At the r2SCAN+rVV10 level, tetragonal Ca8As5Cl [I-4] shows an ab-plane effective electron mass of 2.1 m_e and an electron effective mass along c of 0.31 m_e.
At the r2SCAN+rVV10 level, triclinic C13H12Cl2FeN3O3 [P-1] shows an electron effective mass at 2° from the a axis of 15 m_e.
According to r²SCAN, monoclinic CuAuSeS3 [P2_1/m] has an effective mass mn* for electrons 5° away from the c axis of 0.41 m_e, a me* at 5° from the (100) plane normal of 1.1 m_e and an electron effective mass along b of 2.5 m_e.
At the r²SCAN level, rhombohedral Y6WO12 [R-3] shows an ab-plane effective electron mass of 15 m_e and an electron effective mass along c of 5.4 m_e.
At the r2SCAN+U level, rhombohedral La2NiMnO6 [R-3] shows an ab-plane effective electron mass of 1.4 m_e and an electron effective mass along c of 1.1 m_e.
At the r²SCAN level, orthorhombic Sr2CaNpN4 [Fmm2] shows an electron effective mass along the a axis of 2.6 m_e and an electron effective mass along c of 2.9 m_e.
According to r2SCAN+rVV10, Rb2GeOSeS [C2/m] has an effective mass mn* for electrons 13° away from the c axis of 0.29 m_e, a me* at 13° from the (100) plane normal of 0.43 m_e and an electron effective mass along b of 0.67 m_e.
At the r2SCAN+rVV10 level, orthorhombic RbCuS [Pnma] shows an electron effective mass along b of 0.27 m_e, an electron effective mass along c of 1.0 m_e and an electron effective mass along the a axis of 1.6 m_e.
At the r2SCAN+rVV10 level, orthorhombic Rb2LiSb [Cmcm] shows an electron effective mass along the a axis of 0.19 m_e, an electron effective mass along c of 0.20 m_e and an electron effective mass along b of 0.22 m_e.
At the r2SCAN+rVV10 level, La2S3 [C2/m] shows an electron effective mass along [101] of 0.58 m_e, an electron effective mass along b of 0.82 m_e and an electron effective mass at 2° from [10−1] of 0.88 m_e.
At the r2SCAN+rVV10 level, monoclinic C15H11AsOS2 [Cc] shows an effective mass mn* for electrons 7° away from the c axis of 1.4 m_e, an electron effective mass along b of 3.0 m_e and a me* at 7° from the (100) plane normal of 4.0 m_e.
At the r2SCAN+rVV10 level, KPbSbBr6 [P-31c] shows an ab-plane effective electron mass of 0.58 m_e and an electron effective mass along c of 1.7 m_e.